Computed values

alpha-PbO (space group P4/nmm), free-standing 2D crystal, 3L; HSE06@PBE; electron affinity (EA): 2.40 eV
Cu2NI (space group C2); PBEsol; shortest nearest-neighbor distance: 1.834 Å